Simulation summary

AgHfGe₂(100) (P4/nmm), 5.8 Å film | r2SCAN meta-GGA | surface energy per unit area 1.57 J m⁻²
CsPSSe₂(110) (Immm), 5.7 Å film | SevenNet-0 (machine-learned potential) | surface energy per unit area 0.03 J m⁻²
LaMg₅Sr₄(110) (P4/mmm), 11.5 Å film | r2SCAN+SOC (remark: doubtful: it includes the strain energy of another functional's geometry) | surface energy per unit area 0.56 J m⁻²
Cu₂NiLa(001) (P1̄), 6.0 Å film | r2SCAN meta-GGA | surface energy per unit area 1.29 J m⁻²
CdGe₂O₅(100) (P1̄), 9.7 Å film | HSE06 hybrid DFT | surface energy per unit area 1.02 J m⁻²
NiSbTe(001) (P2₁3), 6.3 Å film | HSE06 hybrid DFT (remark: doubtful: it includes the strain energy of another functional's geometry) | surface energy per unit area 0.48 J m⁻²
BiPdAs(001) (P2₁3), 6.3 Å film | SCAN+rVV10 (remark: doubtful: it includes the strain energy of another functional's geometry) | surface energy per unit area 0.76 J m⁻²
Ge₅Si₃C₂(010) (Imm2), 3.6 Å film | HSE06 hybrid DFT (remark: doubtful: it includes the strain energy of another functional's geometry) | surface energy per unit area 0.84 J m⁻²
LuHOSe(100) (P2₁/m), 5.1 Å film | MACE-MPA-0 (machine-learned potential) | surface energy per unit area 0.48 J m⁻²
SrIr2Ge2 (I4/mmm), (100) surface, 4.2 Å film | HSE06 hybrid DFT (remark: doubtful: it includes the strain energy of another functional's geometry) | surface energy per unit area 1.49 J m⁻²
HgCd₂SeTe₂(010) (Cm), 4.5 Å film | DFT-LDA (remark: doubtful: it includes the strain energy of another functional's geometry) | surface energy per unit area 0.28 J m⁻²
WVNbTa(110) (F4̄3m), 4.5 Å film | r2SCAN meta-GGA | surface energy per unit area 2.73 J m⁻²
YRh2Zn2 (P4/mbm), (100) surface, 18.0 Å film | rev-vdW-DF2 (remark: doubtful: it includes the strain energy of another functional's geometry) | surface energy per unit area 1.94 J m⁻²
Cu₄Pd₄Pt(001) (I4/mmm), 3.7 Å film | r2SCAN meta-GGA | surface energy per unit area 1.77 J m⁻²
AlInSr₃Si₂(010) (Imm2), 7.2 Å film | DFT (PBEsol) | surface energy per unit area 0.87 J m⁻²
bowieite (Rh₂S₃), (010) surface plane, 6.0 Å film | DFT (PBEsol) | surface energy per unit area 1.24 J m⁻²
Ni₂PtB(010) (Cmcm), 8.3 Å film | DFT-LDA (remark: doubtful: it includes the strain energy of another functional's geometry) | surface energy per unit area 2.50 J m⁻²
SrCaAu2Zn2 (P-3m1), (11-20) surface, 4.5 Å film | HSE12s (remark: doubtful: it includes the strain energy of another functional's geometry) | surface energy per unit area 0.75 J m⁻²
Ge2STe (R3m), (11-20) surface, 8.0 Å film | DFT (PBEsol) | surface energy per unit area 0.28 J m⁻²
Ba₂OHI(100) (C2/m), 18.2 Å film | HISS (remark: doubtful: it includes the strain energy of another functional's geometry) | surface energy per unit area 0.32 J m⁻²
Zn₄Ca₅Ge(110) (P4/mmm), 5.1 Å film | DFT (PBEsol) | surface energy per unit area 0.68 J m⁻²
Y3NiSn5 (P-62m), (10-10) surface, 6.6 Å film | DFT (PBEsol) | surface energy per unit area 0.68 J m⁻²
AuLa₂P₂O(110) (C2/m), 4.0 Å film | HSEsol+SOC (remark: doubtful: it includes the strain energy of another functional's geometry) | surface energy per unit area 0.96 J m⁻²
tetragonal BaO₂(100) (I4/mmm), 9.4 Å film | HSE06 hybrid DFT | surface energy per unit area 1.08 J m⁻²
W2Al5 (P4/mbm), (100) surface, 18.2 Å film | r2SCAN+D3(BJ)-ATM | surface energy per unit area 2.44 J m⁻²
PuSb2 (Cmce), (110) surface, 8.6 Å film | DFT (PBEsol) | surface energy per unit area 0.68 J m⁻²
Pt₃TaMg₂(110) (P4/mmm), 8.1 Å film | HISS (remark: doubtful: it includes the strain energy of another functional's geometry) | surface energy per unit area 1.97 J m⁻²
SrCaGe (P4/nmm), (100) surface, 7.3 Å film | PBEsol+D3(BJ) (remark: doubtful: it includes the strain energy of another functional's geometry) | surface energy per unit area 0.92 J m⁻²
Zn₂Co₃Nb₂(112̄0) (R3̄m), 10.5 Å film | DFT (PBEsol) | surface energy per unit area 2.13 J m⁻²
TlK₂Br₃(001) (Immm), 13.9 Å film | DFT (PBEsol) | surface energy per unit area 0.23 J m⁻²
Ta₂Ca₂O₇(110) (C2/m), 5.4 Å film | DFT (PBEsol) | surface energy per unit area 0.84 J m⁻²
GaMn₂Ge(110) (I4mm), 3.8 Å film | MACE-MPA-0 (machine-learned potential) | surface energy per unit area 1.33 J m⁻²